First-principles data

| formula | space group | method | result | expt. |
|---|---|---|---|---|
| LaPdCd2 | Cmcm | DFT (r2SCAN) | optical dielectric constant (real part, 633 nm) 3.5; ε2 at 633 nm 24 | - |
| zavaritskite (bismuth oxyfluoride) | - | r2SCAN shifted to the HSE06 gap with spin–orbit coupling | RI at 589 nm (polarization ⊥ c) 2.29; n (E ∥ c, λ = 589 nm) 2.15 | refractive index 2.213 (zavaritskite, at 589 nm, in the basal plane), refractive index 2.213 (zavaritskite, at 589 nm) |
| Na3CmF8 | I4/mmm | DFT (r2SCAN) | local magnetic moment on Cm 5.20 Bohr magnetons; local magnetic moment on F -0.08 Bohr magnetons | - |
| Mg2Co3Cu | R-3m | DFT (r2SCAN) | L* (CIELAB colour) 81; a* coordinate in CIELAB color space 3; colour coordinate b* 2; chroma C* 4 | - |